Relaxed structures from a DFT study of Al on Ta's site at the 1/2⟨111⟩ screw dislocation in Ta (Im-3m)

They can include metastable forms and reference structures, such as a clean host or a free molecule. Learned potentials proposed many of the starting structures, and made any amorphous part.

The defect in the dipole's cell (AlTa404), relaxed in PBEsol with the first 222 atoms held:
405
Lattice="20.1175 -20.9409 1.3583 20.1175 20.9409 -1.3583 0 0 8.5265" pbc="T T T"
Ta 20.804 17.443 -1.094
Ta 11.43 10.471 -0.601
Ta 15.443 8.143 -0.408
Ta 23.48 12.792 -0.355
Ta 19.458 5.823 -0.274
Ta 19.456 10.471 -0.34
Ta 19.46 15.12 -0.248
Ta 6.075 5.815 -0.018
Ta 15.485 -1.178 0.117
Ta 10.098 3.543 0.249
Ta 4.705 -1.177 0.336
Ta 10.095 8.146 0.263
Ta 11.452 -3.509 0.509
Ta 14.115 5.815 0.529
Ta 14.104 10.471 0.475
Ta 26.17 12.791 0.496
Ta 11.443 -8.153 0.598
Ta 18.118 8.146 0.607
Ta 22.138 10.472 0.596
Ta 18.118 12.797 0.62
Ta 8.746 1.156 0.714
Ta 4.737 3.485 0.741
Ta 22.138 15.115 0.682
Ta 18.129 3.491 0.756
Ta 7.401 -5.836 0.891
Ta 14.124 1.143 0.868
Ta 18.154 -1.172 1.024
Ta 8.749 5.826 1.104
Ta 18.168 -5.827 1.238
Ta 3.366 -3.504 1.169
Ta 7.351 -1.213 1.179
Ta 22.187 -12.796 1.279
Ta 18.167 -10.471 1.303
Ta 22.187 -8.145 1.292
Ta 14.141 -3.52 1.258
Ta 26.201 -10.47 1.424
Ta 14.135 -8.151 1.41
Ta 12.771 8.145 1.365
Ta 3.385 1.16 1.489
Ta 12.771 3.489 1.484
Ta 16.779 10.472 1.513
Ta 10.095 -5.832 1.634
Ta 10.096 -1.192 1.639
Ta 16.785 5.818 1.579
Ta 20.797 8.15 1.568
Ta 20.796 12.794 1.581
Ta 24.825 15.109 1.56
Ta 20.804 17.443 1.748
Ta 16.803 1.158 1.829
Ta 7.421 3.49 1.853
Ta 6.049 -3.521 2.023
Ta 20.845 -15.119 2.147
Ta 16.823 -3.507 2.117
Ta 12.84 -1.213 2.105
Ta 20.849 -10.471 2.239
Ta 20.847 -5.822 2.173
Ta 11.442 5.825 2.249
Ta 11.43 10.471 2.241
Ta 24.862 -12.799 2.291
Ta 16.826 -8.151 2.261
Ta 2.035 -1.172 2.281
Ta 12.789 -5.837 2.379
Ta 6.066 1.143 2.444
Ta 15.443 8.143 2.435
Ta 28.875 -10.47 2.5
Ta 19.456 10.471 2.502
Ta 23.48 12.792 2.488
Ta 11.444 1.152 2.59
Ta 15.453 3.483 2.594
Ta 19.458 5.823 2.568
Ta 19.46 15.12 2.594
Ta 8.746 -8.153 2.663
Ta 8.739 -3.509 2.764
Ta 6.075 5.815 2.825
Ta 19.502 -3.498 3.03
Ta 15.485 -1.178 2.959
Ta 23.519 -15.124 3.134
Ta 10.098 3.543 3.091
Ta 10.095 8.146 3.105
Ta 19.509 -12.793 3.16
Ta 23.526 -10.471 3.228
Ta 19.508 -8.149 3.173
Ta 15.482 -5.833 3.197
Ta 4.705 -1.177 3.178
Ta 14.104 10.471 3.317
Ta 26.17 12.791 3.339
Ta 27.534 -12.796 3.361
Ta 11.443 -8.153 3.44
Ta 11.452 -3.509 3.352
Ta 14.115 5.815 3.371
Ta 18.118 8.146 3.449
Ta 22.138 10.472 3.438
Ta 18.118 12.796 3.462
Ta 22.138 15.115 3.524
Ta 8.746 1.156 3.556
Ta 4.737 3.485 3.583
Ta 18.129 3.491 3.598
Ta 7.401 -5.836 3.733
Ta 14.124 1.143 3.71
Ta 22.175 -17.45 3.944
Ta 18.154 -1.172 3.866
Ta 8.749 5.826 3.946
Ta 3.366 -3.504 4.011
Ta 7.351 -1.213 4.021
Ta 22.187 -12.796 4.121
Ta 18.167 -10.471 4.145
Ta 22.187 -8.145 4.134
Ta 18.168 -5.827 4.08
Ta 14.141 -3.52 4.1
Ta 12.771 8.145 4.207
Ta 26.201 -10.47 4.266
Ta 14.135 -8.151 4.252
Ta 3.385 1.16 4.331
Ta 12.771 3.489 4.326
Ta 16.785 5.818 4.422
Ta 20.797 8.15 4.41
Ta 16.779 10.472 4.355
Ta 20.796 12.794 4.423
Ta 24.825 15.109 4.402
Ta 10.095 -5.832 4.476
Ta 10.096 -1.192 4.481
Ta 20.804 17.443 4.59
Ta 16.803 1.158 4.671
Ta 7.421 3.49 4.695
Ta 6.049 -3.521 4.865
Ta 12.84 -1.213 4.947
Ta 20.845 -15.119 4.989
Ta 20.846 -5.822 5.015
Ta 16.823 -3.507 4.959
Ta 24.862 -12.799 5.134
Ta 20.849 -10.471 5.081
Ta 16.826 -8.151 5.103
Ta 2.035 -1.172 5.123
Ta 11.441 5.825 5.091
Ta 11.43 10.471 5.083
Ta 12.789 -5.837 5.221
Ta 28.875 -10.47 5.342
Ta 6.066 1.143 5.286
Ta 15.443 8.143 5.277
Ta 19.456 10.471 5.344
Ta 23.48 12.792 5.33
Ta 11.444 1.152 5.432
Ta 15.453 3.483 5.436
Ta 19.458 5.823 5.41
Ta 19.46 15.12 5.436
Ta 8.746 -8.153 5.505
Ta 8.739 -3.509 5.606
Ta 6.075 5.815 5.667
Ta 15.485 -1.178 5.801
Ta 19.502 -3.498 5.872
Ta 10.098 3.543 5.934
Ta 10.094 8.146 5.947
Ta 23.519 -15.124 5.976
Ta 19.509 -12.793 6.002
Ta 19.508 -8.149 6.015
Ta 15.482 -5.833 6.039
Ta 4.705 -1.177 6.02
Ta 23.526 -10.471 6.07
Ta 27.534 -12.796 6.204
Ta 11.452 -3.509 6.194
Ta 14.115 5.815 6.213
Ta 14.104 10.471 6.159
Ta 26.17 12.791 6.181
Ta 11.443 -8.153 6.282
Ta 18.118 8.146 6.291
Ta 22.138 10.472 6.28
Ta 18.118 12.796 6.304
Ta 8.746 1.156 6.398
Ta 4.736 3.485 6.425
Ta 18.129 3.491 6.441
Ta 22.138 15.115 6.365
Ta 7.401 -5.836 6.575
Ta 14.124 1.143 6.553
Ta 18.154 -1.172 6.708
Ta 22.175 -17.45 6.786
Ta 8.749 5.826 6.788
Ta 18.168 -5.827 6.922
Ta 3.366 -3.504 6.854
Ta 14.141 -3.52 6.942
Ta 7.351 -1.213 6.863
Ta 22.187 -12.796 6.963
Ta 18.167 -10.471 6.987
Ta 22.187 -8.145 6.976
Ta 12.771 8.145 7.049
Ta 26.201 -10.47 7.108
Ta 14.135 -8.151 7.094
Ta 3.385 1.16 7.173
Ta 12.771 3.489 7.168
Ta 16.779 10.472 7.197
Ta 24.825 15.109 7.244
Ta 10.095 -5.832 7.318
Ta 10.096 -1.192 7.323
Ta 16.785 5.818 7.263
Ta 20.797 8.15 7.252
Ta 20.796 12.794 7.264
Ta 16.803 1.158 7.513
Ta 7.421 3.49 7.536
Ta 6.049 -3.521 7.707
Ta 20.845 -15.119 7.831
Ta 16.823 -3.507 7.802
Ta 12.839 -1.213 7.789
Ta 20.849 -10.471 7.924
Ta 16.826 -8.151 7.946
Ta 20.847 -5.822 7.858
Ta 11.442 5.825 7.933
Ta 24.862 -12.799 7.976
Ta 2.035 -1.172 7.965
Ta 12.789 -5.837 8.063
Ta 6.066 1.143 8.128
Ta 28.875 -10.47 8.185
Ta 8.746 -8.153 8.347
Ta 11.444 1.152 8.274
Ta 15.453 3.483 8.277
Ta 8.739 -3.509 8.448
Ta 19.502 -3.498 8.715
Ta 23.519 -15.124 8.819
Ta 19.508 -12.793 8.845
Ta 23.526 -10.471 8.913
Ta 19.508 -8.149 8.858
Ta 15.482 -5.833 8.882
Ta 27.534 -12.796 9.046
Ta 22.175 -17.45 9.629
Ta 27.518 10.473 -0.517
Ta 15.442 12.799 -0.404
Ta 23.477 8.155 -0.348
Ta 23.47 3.51 -0.182
Ta 34.265 3.499 -0.16
Ta 19.476 1.162 -0.059
Ta 19.479 19.775 -0.029
Ta 23.502 -1.158 0.095
Ta 36.911 -1.158 0.35
Ta 27.547 -3.452 0.415
Ta 30.191 5.816 0.353
Ta 27.536 -8.136 0.531
Ta 32.874 1.214 0.548
Ta 26.167 8.161 0.519
Al 30.038 1.282 0.716
Ta 26.136 3.529 0.711
Ta 22.133 5.83 0.678
Ta 31.551 -5.816 0.77
Ta 18.129 17.453 0.77
Ta 31.513 -1.146 0.923
Ta 22.15 1.17 0.903
Ta 32.885 5.804 1.023
Ta 35.567 -3.481 1.097
Ta 26.193 -1.125 1.082
Ta 18.162 -15.116 1.207
Ta 22.181 -3.488 1.153
Ta 28.861 8.16 1.343
Ta 14.126 -12.799 1.41
Ta 26.201 -5.801 1.367
Ta 12.768 12.796 1.368
Ta 35.594 1.183 1.49
Ta 24.824 10.475 1.491
Ta 10.094 -10.471 1.644
Ta 30.21 -8.139 1.628
Ta 30.226 -3.495 1.617
Ta 28.779 3.58 1.556
Ta 24.812 5.842 1.584
Ta 16.787 15.125 1.589
Ta 20.801 3.497 1.724
Ta 24.829 1.183 1.836
Ta 20.827 -19.778 1.895
Ta 34.23 -5.814 1.887
Ta 20.83 -1.167 1.975
Ta 16.819 -17.439 2.059
Ta 34.214 -1.138 2.142
Ta 31.519 3.459 2.071
Ta 31.555 8.139 2.107
Ta 24.866 -3.474 2.163
Ta 28.92 -1.108 2.221
Ta 16.819 -12.794 2.252
Ta 24.865 -8.138 2.307
Ta 27.518 10.475 2.326
Ta 12.788 -10.475 2.437
Ta 38.272 1.171 2.421
Ta 27.496 5.869 2.442
Ta 15.443 12.797 2.437
Ta 28.87 -5.807 2.475
Ta 23.477 8.156 2.495
Ta 27.497 1.221 2.726
Ta 23.477 3.508 2.659
Ta 34.261 3.535 2.682
Ta 32.905 -3.5 2.807
Ta 19.478 1.162 2.784
Ta 19.481 19.775 2.811
Ta 23.514 -1.154 2.937
Ta 19.501 -17.442 2.98
Ta 15.471 -15.111 3.169
Ta 23.526 -5.814 3.165
Ta 36.918 -1.158 3.187
Ta 30.207 5.813 3.183
Ta 15.478 -10.475 3.266
Ta 27.544 -3.476 3.26
Ta 27.537 -8.139 3.372
Ta 33.007 1.207 3.407
Ta 26.169 8.16 3.367
Ta 30.196 1.222 3.513
Ta 22.136 5.828 3.521
Ta 31.552 -5.821 3.612
Ta 26.164 3.519 3.556
Ta 18.132 17.449 3.612
Ta 22.158 1.169 3.74
Ta 31.586 -1.213 3.767
Ta 35.58 -3.488 3.939
Ta 26.209 -1.135 3.922
Ta 32.907 5.825 3.869
Ta 18.163 -15.114 4.049
Ta 22.186 -3.489 3.995
Ta 14.129 -12.794 4.25
Ta 26.199 -5.808 4.209
Ta 28.869 8.153 4.184
Ta 12.767 12.793 4.21
Ta 35.621 1.179 4.339
Ta 24.824 10.475 4.333
Ta 28.842 3.513 4.378
Ta 24.821 5.834 4.429
Ta 16.788 15.123 4.434
Ta 10.096 -10.472 4.487
Ta 30.211 -8.144 4.469
Ta 30.212 -3.519 4.458
Ta 20.804 3.496 4.566
Ta 20.828 -19.777 4.737
Ta 34.233 -5.823 4.732
Ta 24.828 1.175 4.681
Ta 20.832 -1.167 4.816
Ta 16.827 -17.434 4.9
Ta 31.564 3.469 4.917
Ta 31.559 8.139 4.949
Ta 24.867 -3.477 5.006
Ta 34.252 -1.163 4.992
Ta 16.822 -12.791 5.094
Ta 24.863 -8.141 5.149
Ta 28.909 -1.134 5.055
Ta 27.52 10.472 5.168
Ta 12.79 -10.473 5.28
Ta 28.869 -5.816 5.318
Ta 38.277 1.168 5.263
Ta 27.513 5.843 5.273
Ta 23.479 8.153 5.337
Ta 15.442 12.797 5.28
Ta 23.483 3.505 5.499
Ta 34.279 3.523 5.525
Ta 19.476 1.161 5.625
Ta 27.506 1.198 5.58
Ta 32.905 -3.516 5.651
Ta 19.478 19.775 5.655
Ta 19.503 -17.44 5.822
Ta 23.512 -1.161 5.78
Ta 15.479 -15.107 6.014
Ta 23.525 -5.814 6.007
Ta 36.925 -1.166 6.035
Ta 30.206 5.807 6.04
Ta 15.48 -10.473 6.108
Ta 27.54 -3.48 6.096
Ta 27.535 -8.14 6.215
Ta 32.975 1.182 6.232
Ta 26.172 8.155 6.208
Ta 30.169 1.179 6.442
Ta 26.158 3.51 6.392
Ta 22.136 5.828 6.362
Ta 31.55 -5.826 6.455
Ta 18.127 17.45 6.455
Ta 31.582 -1.255 6.591
Ta 22.151 1.168 6.581
Ta 32.904 5.819 6.705
Ta 22.183 -3.489 6.837
Ta 35.569 -3.487 6.787
Ta 26.203 -1.137 6.779
Ta 18.167 -15.114 6.892
Ta 28.865 8.148 7.027
Ta 14.131 -12.794 7.094
Ta 26.199 -5.806 7.053
Ta 12.767 12.796 7.053
Ta 35.608 1.172 7.184
Ta 28.816 3.512 7.233
Ta 24.825 10.472 7.175
Ta 10.096 -10.475 7.328
Ta 30.21 -8.142 7.312
Ta 30.192 -3.51 7.302
Ta 24.817 5.837 7.269
Ta 16.786 15.125 7.274
Ta 20.801 3.498 7.408
Ta 24.795 1.177 7.512
Ta 20.829 -19.778 7.58
Ta 34.229 -5.82 7.573
Ta 16.825 -17.438 7.743
Ta 20.828 -1.167 7.659
Ta 24.865 -3.474 7.848
Ta 34.212 -1.141 7.842
Ta 31.547 3.444 7.751
Ta 31.556 8.139 7.792
Ta 16.822 -12.793 7.937
Ta 28.895 -1.091 7.9
Ta 24.864 -8.138 7.992
Ta 12.789 -10.474 8.123
Ta 38.267 1.167 8.108
Ta 27.508 5.838 8.118
Ta 28.869 -5.807 8.164
Ta 27.418 1.22 8.402
Ta 32.889 -3.495 8.499
Ta 19.501 -17.443 8.665
Ta 23.526 -5.812 8.85
Ta 15.472 -15.112 8.857
Ta 15.478 -10.475 8.951

The defect in the dipole's cell (AlTa404), relaxed in PBEsol with the first 222 atoms held:
405
Lattice="20.1175 -20.9409 1.3583 20.1175 20.9409 -1.3583 0 0 8.5265" pbc="T T T"
Ta 20.804 17.443 -1.094
Ta 27.516 10.471 -0.531
Ta 15.443 8.143 -0.408
Ta 23.48 12.792 -0.355
Ta 19.458 5.823 -0.274
Ta 19.456 10.471 -0.34
Ta 19.46 15.12 -0.248
Ta 6.075 5.815 -0.018
Ta 15.485 -1.178 0.117
Ta 10.098 3.543 0.249
Ta 4.705 -1.177 0.336
Ta 10.095 8.146 0.263
Ta 11.452 -3.509 0.509
Ta 14.115 5.815 0.529
Ta 26.17 12.791 0.496
Ta 11.443 -8.153 0.598
Ta 18.118 8.146 0.607
Ta 22.138 10.472 0.596
Ta 18.118 12.797 0.62
Ta 8.746 1.156 0.714
Ta 4.737 3.485 0.741
Ta 22.138 15.115 0.682
Ta 18.129 3.491 0.756
Ta 7.401 -5.836 0.891
Ta 14.124 1.143 0.868
Ta 8.749 5.826 1.104
Ta 18.167 -15.114 1.217
Ta 18.168 -5.827 1.238
Ta 3.366 -3.504 1.169
Ta 7.351 -1.213 1.179
Ta 22.187 -12.796 1.279
Ta 18.167 -10.471 1.303
Ta 14.141 -3.52 1.258
Ta 14.135 -8.151 1.41
Ta 12.771 8.145 1.365
Ta 3.385 1.16 1.489
Ta 12.771 3.489 1.484
Ta 16.779 10.472 1.513
Ta 24.824 10.471 1.48
Ta 10.094 -10.47 1.628
Ta 10.095 -5.832 1.634
Ta 10.096 -1.192 1.639
Ta 16.785 5.818 1.579
Ta 20.797 8.15 1.568
Ta 20.796 12.794 1.581
Ta 24.825 15.109 1.56
Ta 20.804 17.443 1.748
Ta 16.803 1.158 1.829
Ta 20.829 -19.777 1.908
Ta 7.421 3.49 1.853
Ta 6.049 -3.521 2.023
Ta 20.845 -15.119 2.147
Ta 16.823 -3.507 2.117
Ta 12.84 -1.213 2.105
Ta 20.849 -10.471 2.239
Ta 11.442 5.825 2.249
Ta 16.825 -12.791 2.253
Ta 24.862 -12.799 2.291
Ta 16.826 -8.151 2.261
Ta 2.035 -1.172 2.281
Ta 27.516 10.471 2.311
Ta 12.789 -10.47 2.43
Ta 12.789 -5.837 2.379
Ta 6.066 1.143 2.444
Ta 15.443 8.143 2.435
Ta 19.456 10.471 2.502
Ta 23.48 12.792 2.488
Ta 11.444 1.152 2.59
Ta 15.453 3.483 2.594
Ta 19.458 5.823 2.568
Ta 19.46 15.12 2.594
Ta 8.746 -8.153 2.663
Ta 8.739 -3.509 2.764
Ta 6.075 5.815 2.825
Ta 19.501 -17.442 2.993
Ta 15.485 -1.178 2.959
Ta 23.519 -15.124 3.134
Ta 10.098 3.543 3.091
Ta 10.095 8.146 3.105
Ta 19.509 -12.793 3.16
Ta 19.508 -8.149 3.173
Ta 15.482 -5.833 3.197
Ta 4.705 -1.177 3.178
Ta 15.481 -10.47 3.261
Ta 26.17 12.791 3.339
Ta 27.534 -12.796 3.361
Ta 11.443 -8.153 3.44
Ta 11.452 -3.509 3.352
Ta 14.115 5.815 3.371
Ta 18.118 8.146 3.449
Ta 22.138 10.472 3.438
Ta 18.118 12.796 3.462
Ta 22.138 15.115 3.524
Ta 8.746 1.156 3.556
Ta 4.737 3.485 3.583
Ta 18.129 3.491 3.598
Ta 7.401 -5.836 3.733
Ta 14.124 1.143 3.71
Ta 22.175 -17.45 3.944
Ta 8.749 5.826 3.946
Ta 3.366 -3.504 4.011
Ta 7.351 -1.213 4.021
Ta 18.167 -15.114 4.059
Ta 22.187 -12.796 4.121
Ta 18.167 -10.471 4.145
Ta 18.168 -5.827 4.08
Ta 14.141 -3.52 4.1
Ta 12.771 8.145 4.207
Ta 14.135 -8.151 4.252
Ta 3.385 1.16 4.331
Ta 12.771 3.489 4.326
Ta 24.824 10.471 4.322
Ta 16.785 5.818 4.422
Ta 20.797 8.15 4.41
Ta 16.779 10.472 4.355
Ta 20.796 12.794 4.423
Ta 24.825 15.109 4.402
Ta 10.094 -10.47 4.47
Ta 10.095 -5.832 4.476
Ta 10.096 -1.192 4.481
Ta 20.804 17.443 4.59
Ta 16.803 1.158 4.671
Ta 7.421 3.49 4.695
Ta 20.829 -19.777 4.751
Ta 6.049 -3.521 4.865
Ta 12.84 -1.213 4.947
Ta 20.845 -15.119 4.989
Ta 16.823 -3.507 4.959
Ta 16.824 -12.791 5.095
Ta 24.862 -12.799 5.134
Ta 20.849 -10.471 5.081
Ta 16.826 -8.151 5.103
Ta 2.035 -1.172 5.123
Ta 11.441 5.825 5.091
Ta 12.789 -5.837 5.221
Ta 27.516 10.471 5.153
Ta 12.789 -10.47 5.272
Ta 6.066 1.143 5.286
Ta 15.443 8.143 5.277
Ta 19.456 10.471 5.344
Ta 23.48 12.792 5.33
Ta 11.444 1.152 5.432
Ta 15.453 3.483 5.436
Ta 19.458 5.823 5.41
Ta 19.46 15.12 5.436
Ta 8.746 -8.153 5.505
Ta 8.739 -3.509 5.606
Ta 6.075 5.815 5.667
Ta 19.501 -17.442 5.835
Ta 15.485 -1.178 5.801
Ta 10.098 3.543 5.934
Ta 10.094 8.146 5.947
Ta 23.519 -15.124 5.976
Ta 19.509 -12.793 6.002
Ta 19.508 -8.149 6.015
Ta 15.482 -5.833 6.039
Ta 4.705 -1.177 6.02
Ta 15.481 -10.47 6.103
Ta 27.534 -12.796 6.204
Ta 11.452 -3.509 6.194
Ta 14.115 5.815 6.213
Ta 26.17 12.791 6.181
Ta 11.443 -8.153 6.282
Ta 18.118 8.146 6.291
Ta 22.138 10.472 6.28
Ta 18.118 12.796 6.304
Ta 8.746 1.156 6.398
Ta 4.736 3.485 6.425
Ta 18.129 3.491 6.441
Ta 22.138 15.115 6.365
Ta 7.401 -5.836 6.575
Ta 14.124 1.143 6.553
Ta 22.175 -17.45 6.786
Ta 8.749 5.826 6.788
Ta 18.167 -15.114 6.901
Ta 18.168 -5.827 6.922
Ta 3.366 -3.504 6.854
Ta 14.141 -3.52 6.942
Ta 7.351 -1.213 6.863
Ta 22.187 -12.796 6.963
Ta 18.167 -10.471 6.987
Ta 12.771 8.145 7.049
Ta 14.135 -8.151 7.094
Ta 3.385 1.16 7.173
Ta 12.771 3.489 7.168
Ta 16.779 10.472 7.197
Ta 24.824 10.471 7.163
Ta 24.825 15.109 7.244
Ta 10.094 -10.47 7.313
Ta 10.095 -5.832 7.318
Ta 10.096 -1.192 7.323
Ta 16.785 5.818 7.263
Ta 20.797 8.15 7.252
Ta 20.796 12.794 7.264
Ta 16.803 1.158 7.513
Ta 7.421 3.49 7.536
Ta 20.829 -19.777 7.593
Ta 6.049 -3.521 7.707
Ta 20.845 -15.119 7.831
Ta 16.823 -3.507 7.802
Ta 12.839 -1.213 7.789
Ta 16.824 -12.791 7.938
Ta 20.849 -10.471 7.924
Ta 16.826 -8.151 7.946
Ta 11.442 5.825 7.933
Ta 24.862 -12.799 7.976
Ta 2.035 -1.172 7.965
Ta 12.789 -10.47 8.114
Ta 12.789 -5.837 8.063
Ta 6.066 1.143 8.128
Ta 8.746 -8.153 8.347
Ta 11.444 1.152 8.274
Ta 15.453 3.483 8.277
Ta 8.739 -3.509 8.448
Ta 19.501 -17.442 8.678
Ta 23.519 -15.124 8.819
Ta 19.508 -12.793 8.845
Ta 15.481 -10.47 8.946
Ta 19.508 -8.149 8.858
Ta 15.482 -5.833 8.882
Ta 27.534 -12.796 9.046
Ta 22.175 -17.45 9.629
Ta 11.431 10.469 -0.596
Ta 23.48 8.152 -0.366
Ta 15.446 12.801 -0.39
Ta 19.479 1.163 -0.07
Ta 34.25 3.514 -0.125
Ta 19.473 19.779 -0.01
Ta 30.175 1.16 0.256
Ta 30.212 5.821 0.259
Ta 36.911 -1.157 0.408
Ta 27.534 -8.148 0.548
Ta 27.559 -3.525 0.472
Ta 26.172 8.154 0.485
Ta 14.106 10.471 0.477
Ta 26.164 3.528 0.619
Ta 32.921 1.217 0.726
Ta 22.138 5.828 0.655
Ta 31.563 -5.834 0.81
Ta 18.129 17.454 0.796
Ta 22.159 1.169 0.86
Ta 18.157 -1.173 1.023
Ta 26.233 -1.144 1.002
Ta 32.903 5.834 1.006
Ta 22.191 -3.487 1.141
Ta 35.562 -3.48 1.159
Ta 31.532 -1.162 1.17
Ta 22.188 -8.144 1.294
Ta 28.865 8.15 1.295
Ta 14.134 -12.791 1.402
Ta 26.2 -10.471 1.43
Ta 26.193 -5.827 1.396
Ta 28.855 3.494 1.357
Ta 12.775 12.793 1.39
Ta 24.825 5.833 1.533
Ta 35.589 1.176 1.56
Ta 16.785 15.129 1.61
Ta 30.213 -8.153 1.652
Ta 30.236 -3.576 1.709
Ta 20.805 3.497 1.704
Ta 24.831 1.174 1.753
Ta 34.233 -5.815 1.926
Ta 20.836 -1.166 1.956
Ta 31.562 3.514 1.978
Ta 16.817 -17.439 2.088
Ta 24.879 -3.476 2.147
Ta 31.561 8.154 2.077
Ta 20.852 -5.82 2.175
Ta 28.877 -1.165 2.152
Ta 11.431 10.469 2.247
Ta 24.861 -8.141 2.316
Ta 34.233 -1.142 2.298
Ta 27.52 5.836 2.346
Ta 28.875 -10.472 2.508
Ta 28.864 -5.834 2.524
Ta 38.267 1.174 2.459
Ta 23.48 8.152 2.476
Ta 15.447 12.799 2.453
Ta 27.471 1.214 2.579
Ta 23.481 3.507 2.608
Ta 34.252 3.517 2.717
Ta 19.477 1.163 2.772
Ta 19.476 19.778 2.832
Ta 32.889 -3.493 2.902
Ta 23.508 -1.156 2.9
Ta 19.506 -3.498 3.029
Ta 30.196 1.187 3.101
Ta 30.212 5.833 3.101
Ta 15.48 -15.11 3.181
Ta 23.526 -10.47 3.231
Ta 23.527 -5.809 3.17
Ta 36.917 -1.157 3.25
Ta 27.553 -3.485 3.298
Ta 26.172 8.155 3.325
Ta 14.106 10.471 3.319
Ta 27.535 -8.144 3.393
Ta 26.162 3.531 3.455
Ta 22.135 5.828 3.496
Ta 32.945 1.209 3.563
Ta 18.13 17.452 3.639
Ta 31.562 -5.831 3.661
Ta 22.153 1.173 3.703
Ta 26.197 -1.124 3.847
Ta 18.155 -1.173 3.864
Ta 32.905 5.834 3.851
Ta 22.188 -3.487 3.983
Ta 35.567 -3.481 4.003
Ta 31.539 -1.162 4.012
Ta 22.189 -8.142 4.137
Ta 28.865 8.152 4.137
Ta 14.135 -12.79 4.244
Ta 26.194 -5.811 4.231
Ta 28.855 3.521 4.208
Ta 12.773 12.798 4.229
Ta 26.199 -10.469 4.273
Ta 35.594 1.176 4.405
Ta 24.822 5.84 4.371
Ta 30.211 -8.147 4.493
Ta 30.206 -3.531 4.541
Ta 20.801 3.5 4.546
Ta 16.783 15.129 4.452
Ta 24.812 1.186 4.593
Ta 34.231 -5.81 4.77
Ta 20.831 -1.164 4.8
Ta 31.565 3.508 4.813
Ta 16.82 -17.437 4.93
Ta 31.561 8.154 4.92
Ta 20.851 -5.817 5.017
Ta 24.873 -3.462 5.001
Ta 28.861 -1.133 5.055
Ta 34.239 -1.146 5.133
Ta 11.431 10.47 5.088
Ta 24.863 -8.136 5.16
Ta 27.519 5.843 5.19
Ta 38.269 1.172 5.301
Ta 23.481 8.152 5.319
Ta 15.446 12.799 5.294
Ta 28.874 -10.468 5.35
Ta 28.868 -5.815 5.362
Ta 27.453 1.266 5.407
Ta 23.477 3.513 5.45
Ta 19.476 1.165 5.615
Ta 34.251 3.514 5.561
Ta 23.497 -1.148 5.735
Ta 19.474 19.778 5.675
Ta 32.872 -3.48 5.754
Ta 19.504 -3.498 5.872
Ta 30.204 1.189 5.938
Ta 30.212 5.827 5.945
Ta 15.481 -15.111 6.023
Ta 23.529 -5.807 6.012
Ta 23.527 -10.468 6.072
Ta 27.559 -3.455 6.145
Ta 36.917 -1.158 6.094
Ta 27.535 -8.138 6.236
Ta 26.173 8.154 6.168
Ta 14.106 10.471 6.161
Ta 26.161 3.533 6.307
Ta 22.136 5.829 6.339
Ta 32.944 1.184 6.4
Ta 31.565 -5.835 6.495
Ta 22.151 1.174 6.547
Ta 18.127 17.453 6.482
Ta 18.156 -1.172 6.707
Ta 26.184 -1.1 6.675
Ta 32.903 5.83 6.693
Ta 22.185 -3.485 6.825
Ta 35.559 -3.477 6.844
Ta 31.508 -1.171 6.856
Ta 22.189 -8.141 6.979
Ta 28.866 8.154 6.98
Ta 14.135 -12.792 7.086
Ta 26.2 -10.468 7.114
Ta 26.202 -5.798 7.076
Ta 28.847 3.497 7.056
Ta 12.775 12.795 7.075
Ta 35.59 1.176 7.249
Ta 24.825 5.837 7.213
Ta 30.213 -8.148 7.334
Ta 16.787 15.128 7.294
Ta 30.204 -3.543 7.384
Ta 24.826 1.196 7.441
Ta 20.803 3.499 7.388
Ta 34.235 -5.814 7.609
Ta 20.836 -1.165 7.645
Ta 31.557 3.49 7.662
Ta 16.818 -17.438 7.771
Ta 24.875 -3.472 7.838
Ta 31.56 8.152 7.76
Ta 20.851 -5.819 7.859
Al 28.815 -1.207 7.873
Ta 24.863 -8.138 7.998
Ta 34.213 -1.143 7.977
Ta 27.52 5.84 8.034
Ta 38.266 1.171 8.143
Ta 28.875 -10.471 8.192
Ta 28.88 -5.835 8.202
Ta 27.474 1.192 8.255
Ta 23.483 3.508 8.294
Ta 32.87 -3.492 8.581
Ta 23.527 -1.157 8.581
Ta 19.507 -3.499 8.713
Ta 15.478 -15.112 8.866
Ta 23.526 -10.47 8.915
Ta 23.526 -5.813 8.853
